First-principles data

Formula & Space group & Case & Theory & Bulk modulus [GPa] \\
\hline
rhombohedral ordered Mg$_{0.2}$Cd$_{0.2}$Zn$_{0.6}$Se & R3m, rhombohedral & - & SevenNet-0 (machine-learned potential) & 50 \\
trigonal In$_{4}$N$_{2}$PSb & P3m1, trigonal & - & PBEsol & 71 \\
orthorhombic NiSnIn & Imma, orthorhombic & - & PBEsol & 86 \\
orthorhombic Pb$_{3}$Ge$_{2}$Si & Imm2, orthorhombic & - & PET-MAD-S 1.6 (machine-learned potential) & 45 \\
trigonal Pd$_{2}$In$_{2}$Sn & P$\bar{3}$m1, trigonal & - & PET-MAD-S 1.6 (machine-learned potential) & 82 \\
tetragonal ordered Li$_{3}$Sb$_{0.5}$As$_{0.5}$ & P4/nmm, tetragonal & 2 + 2 superlattice & PBEsol & 37 \\
half-Heusler ZrRuTe & - & - & HSE06 & 160 \\
rhombohedral V$_{2}$W$_{3}$ & R$\bar{3}$m, rhombohedral & - & PBEsol & 273 \\